Formula & Symmetry & System & Theory & Remark & Formation energy [eV] & experimental value \\
\hline
WMoS4 & P-6m2 & neutral S vacancy (next to 3 Mo), 24-site supercell, all Δμ = 0 relative to the elemental phases & PET-OMAD-S+D3(BJ) (machine-learned potential) & - & 3.48 & - \\
rock-salt SnP & Fm-3m & neutral O interstitial, 32-atom cell, from the pure elements & LAK & doubtful: it includes the strain energy of another functional's geometry & -1.18 & - \\
Zn2SSe & P-4m2 & neutral S-on-Se antisite defect, 32-site supercell, all Δμ = 0 relative to the elemental phases & r²SCAN & doubtful: it includes the strain energy of another functional's geometry & -0.18 & - \\
Li & Im-3m & neutral single vacancy, 54-site supercell, all Δμ = 0 relative to the elemental phases & GGA-PBEsol & - & 0.57 & Li (Im-3m): vacancy formation energy = 0.48 eV (high end of differing experimental values) \\
SnGeO2 & P4/nmm & neutral Ge vacancy, 32-atom cell, from the pure elements & rev-vdW-DF2 & - & 1.33 & - \\
Cs2SnBrI5 & I4mm & neutral Sn vacancy, 36-site supercell, all Δμ = 0 relative to the elemental phases & GGA-PBEsol & doubtful & 3.34 & - \\
Mn2O3 & Ia-3 & neutral Mn vacancy (site 1 of 2), 40-atom cell, Mn-rich & GGA-PBEsol & - & 1.97 & - \\
NaCl-type LaSe & - & neutral Se vacancy, 32-atom host supercell, La-rich regime & rev-vdW-DF2 & doubtful: it includes the strain energy of another functional's geometry & 0.35 & - \\
anatase HfO2 & I41/amd & neutral interstitial Hf, 30-atom host supercell, O-rich regime & GGA-PBE & doubtful & 15.15 & - \\
LaYTa2O8 & C2 & neutral Y-on-Ta antisite defect (site 2 of 2), 24-site supercell, all Δμ = 0 relative to the elemental phases & LDA & doubtful & 3.96 & - \\
MgZn2Te3 & Cm & neutral Te vacancy (site 1 of 6), 36-site supercell, all Δμ = 0 relative to the elemental phases & rev-vdW-DF2 & doubtful: it includes the strain energy of another functional's geometry & 2.88 & - \\
WC-type TaC & - & neutral C vacancy, 36-atom host supercell, Ta-rich regime & LDA & - & 0.44 & - \\
LiFeP & P4/nmm & neutral P vacancy, 24-site supercell, all Δμ = 0 relative to the elemental phases & GGA-PBEsol & - & 4.09 & - \\
ZrTiO4 & Pmc21 & neutral O vacancy (next to 1 Ti and 2 Zr), 24-site supercell, all Δμ = 0 relative to the elemental phases & GGA-PBEsol & - & 5.73 & - \\
Na2Li2TeSe & R3m & neutral Te vacancy, 24-site supercell, all Δμ = 0 relative to the elemental phases & GGA-PBEsol & - & 3.04 & - \\
PbSn3O8 & Cmmm & neutral O vacancy (site 2 of 3), 24-site supercell, all Δμ = 0 relative to the elemental phases & SevenNet-l3i5 (machine-learned potential) & - & 2.37 & - \\
TaNb3S4Se4 & P3m1 & neutral interstitial S, 36-site supercell, all Δμ = 0 relative to the elemental phases & r²SCAN+D3(BJ)-ATM & doubtful: it includes the strain energy of another functional's geometry & 1.78 & - \\
AlB2-type HfB2 & P6/mmm & neutral Hf vacancy, 24-atom cell, B-rich & GGA-PBEsol & doubtful: it includes the strain energy of another functional's geometry & 2.56 & - \\
BiTeI & P3m1 & neutral H interstitial, 27-atom cell, from the pure elements & PBE+D3 & doubtful: it includes the strain energy of another functional's geometry & 1.11 & - \\
ZrSeTe & P3m1 & neutral interstitial Se, 27-site supercell, all Δμ = 0 relative to the elemental phases & MACE-MPA-0 (machine-learned potential) & doubtful: it includes the strain energy of another functional's geometry & 1.86 & - \\
TaNbAl6 & P4/mmm & neutral Nb vacancy, 32-site supercell, all Δμ = 0 relative to the elemental phases & GGA-PBEsol & doubtful: it includes the strain energy of another functional's geometry & 2.68 & - \\
Ga5N2As3 & Cm & neutral He interstitial defect, 30-site supercell, all Δμ = 0 relative to the elemental phases & PBEsol+D3(BJ) & doubtful: it includes the strain energy of another functional's geometry & 0.98 & - \\
InTe & P63/mmc & neutral Te vacancy, 32-atom cell, Te-rich & PBE+D3(BJ) & - & 2.13 & - \\
SnGeSi2O8 & Cmm2 & neutral O vacancy (next to 1 Ge, 1 O, 1 Si and 1 Sn), 24-atom cell, from the pure elements & LDA & doubtful: it includes the strain energy of another functional's geometry & 4.22 & - \\